DFT results

## hafnium germanate (Cmmm, no. 65), (010) face, 9.9 Å thin film
HSE06@PBE results
calculated band gap: 2.7 eV

## BaPt₄B₄ (I4/m, no. 87)
HSE06 results
calculated band gap: 0.0 eV

## CdClI (P2₁/m, no. 11), sheet, 1 monolayer
MVS results
calculated band gap: 4.1 eV

## Fe₃Sn (P6₃/mmc, no. 194), (101̄0) face, 13.9 Å thin film
r2SCAN results
calculated band gap: 0.0 eV

## PtNi₈ (I4/mmm, no. 139), (100) face, 7.5 Å thin film
HSEsol results
calculated band gap: 0.0 eV

## CoNi₂Ga₃ (P4/mmm, no. 123), (101) face, 10.7 Å thin film
r2SCAN results
calculated band gap: 0.0 eV

## AlCu (P2₁/m, no. 11), (010) face, 11.9 Å thin film
vdW-DF-C09 results
calculated band gap: 0.0 eV
measured: bulk AlCu (body-centered orthorhombic): band gap = 0 eV (metallic, no gap)

## Al₅Ga₃Sb₄As₄ (Cm, no. 8)
SCAN results
calculated band gap: 0.3 eV